According to DD-RSH-CAM, Cs4Ge2Cl4IBr3 (#38) (remark: doubtful: the k-mesh, or the interpolation on it, may be too coarse) has an onset of strong absorption (10 per μm) of 3.193 eV, a reflectance at 589 nm of 11.48 %, a refractive index at 589 nm of 2.025 and an extinction coefficient at 589 nm of 0.000.
At the r²SCAN-L level, SiNH6F (#160) (under 2 GPa pressure) shows an onset of strong absorption (10 per μm) of 6.687 eV, a reflectance at 589 nm of 5.519 %, a refractive index at 589 nm of 1.614, an extinction coefficient at 589 nm of 0.000, a refractive index at 193 nm of 2.049 and an extinction coefficient at 193 nm of 0.082.
According to HSE06 hybrid DFT, BaSrAgBi (#216) has an onset of strong absorption (10 per μm) of 0.696 eV, a reflectance at 589 nm of 26.68 %, a refractive index at 589 nm of 2.548, an extinction coefficient at 589 nm of 1.145, a refractive index at 193 nm of 0.896 and an extinction coefficient at 193 nm of 1.598.
At the DD-RSH-CAM level, CsRbLa2O4 (#187) shows an onset of strong absorption (10 per μm) of 6.627 eV, a reflectance at 589 nm of 8.645 %, a refractive index at 589 nm of 1.833, an extinction coefficient at 589 nm of 0.000, a refractive index at 193 nm of 2.265 and an extinction coefficient at 193 nm of 0.094.
According to HSE06 hybrid DFT, SrW2Se6 (C2/m) has an onset of strong absorption (10 per μm) of 1.276 eV, a reflectance at 589 nm of 32.24 %, a refractive index at 589 nm of 3.100, an extinction coefficient at 589 nm of 1.221, a refractive index at 193 nm of 1.758 and an extinction coefficient at 193 nm of 1.862.
At the HSE06 hybrid DFT level, Ca4HfPtO8 (#10) ((010) plane strained biaxially by -3%) shows an onset of strong absorption (10 per μm) of 4.732 eV, a reflectance at 589 nm of 12.18 %, a refractive index at 589 nm of 2.072, an extinction coefficient at 589 nm of 0.000, a refractive index at 193 nm of 2.154 and an extinction coefficient at 193 nm of 0.796.
At the DFT-LDA level, SnTe (P63/mmc) (started as wurtzite) shows an onset of strong absorption (10 per μm) of 0.829 eV, a reflectance at 589 nm of 51.97 %, a refractive index at 589 nm of 3.428, an extinction coefficient at 589 nm of 2.990, a refractive index at 193 nm of 1.379 and an extinction coefficient at 193 nm of 1.777. When SnTe (Fm-3m) is measured, the refractive index is 6.5 (at 1000 nm, 298 K).
According to HSE06 hybrid DFT, BiSc3O6 (#148) (constrained to the YSc3O6 lattice) has an onset of strong absorption (10 per μm) of 5.033 eV, a reflectance at 589 nm of 12.42 %, a refractive index at 589 nm of 2.088, an extinction coefficient at 589 nm of 0.000, a refractive index at 193 nm of 2.565 and an extinction coefficient at 193 nm of 0.542.
According to SCAN, BaHfSe3 (#38) has an onset of strong absorption (10 per μm) of 1.708 eV, a reflectance at 589 nm of 33.97 %, a refractive index at 589 nm of 3.552, an extinction coefficient at 589 nm of 0.892, a refractive index at 193 nm of 2.277 and an extinction coefficient at 193 nm of 1.616.
At the r2SCAN meta-GGA level, SrAsH (R3m) (-0.75% biaxial strain in the (0001) plane) shows an onset of strong absorption (10 per μm) of 2.182 eV, a reflectance at 589 nm of 28.49 %, a refractive index at 589 nm of 3.248, an extinction coefficient at 589 nm of 0.351, a refractive index at 193 nm of 1.975 and an extinction coefficient at 193 nm of 1.915.
At the DD-r²SCANH level, CsCaSbCl6 (P312) shows an onset of strong absorption (10 per μm) of 5.994 eV, a reflectance at 589 nm of 6.461 %, a refractive index at 589 nm of 1.682, an extinction coefficient at 589 nm of 0.000, a refractive index at 193 nm of 1.803 and an extinction coefficient at 193 nm of 2.005.
At the TPSSh level, Ta2O5 (#12) shows an onset of strong absorption (10 per μm) of 4.833 eV, a reflectance at 589 nm of 10.23 %, a refractive index at 589 nm of 1.940, an extinction coefficient at 589 nm of 0.000, a refractive index at 193 nm of 2.233 and an extinction coefficient at 193 nm of 0.621. In experiments on Ta2O5 (phase not stated), the refractive index is 2.24 (single crystal, at 514.5 nm).